crystal, symmetry, system, theory, remark, result
Si2Sb2Te3Se3, P1, -, rVV10, -, energy of formation -0.20 eV/atom
ScPdCuSn, F-43m, -, DFT (r2SCAN), -, lattice constant a 6.464 Å; density 8.203 g/cm³; mean distance to the nearest neighbour 2.799 Å
MgInGa4S8, F-43m, -, DFT (r2SCAN), -, lowest optical phonon at the zone centre (negative if imaginary) 69.94 cm⁻¹
BaPt3Ni2, P6/mmm, -, DFT (r2SCAN), without LO-TO splitting, top optical phonon 257 cm-1
Rb2TiBr6, I4/m, -, evGW0@r2SCAN, -, theoretical band gap 4.20 eV
HfSc2Mn3Ge3, Amm2, -, DFT-PBEsol, -, volume 15.6 Å³/atom
Na2BaSrBi2, P-4m2, -, r2SCAN+D3(BJ), -, theoretical smallest direct gap 1.330 eV
Ag2InGaS4, I-4, -, hybrid DFT (HSE06), -, theoretical band gap 1.83 eV
HfZr3N4, Pm-3m, -, DFT (r2SCAN), -, volume 11.9 Å³/atom
TlAgS, P-6m2, -, MS0, -, volume 24.4 Å³/atom
KNa2SbO4, I-42m, -, DFT (LDA), -, volume 15.2 Å³/atom
NaBSiS4, I-4, -, DFT-PBEsol, -, theoretical band gap 3.43 eV
HfCuSi2, P4/nmm, +2.4% isotropic strain within the (001) plane, optB88-vdW, -, density of states within about 0.2 eV of the Fermi level 0.425 states/eV per atom
BaSrMgP2, Cmc2_1, -, hybrid DFT (HSE06), -, lowest optical phonon at the zone centre (negative if imaginary) 64.65 cm⁻¹
Sn3S5Se, Cm, -, HSEsol, -, theoretical band gap 1.81 eV
NiAuSn, I4/mmm, [100] axis strained uniaxially by +0.75%, r2SCAN+rVV10, -, volume 17.0 Å³/atom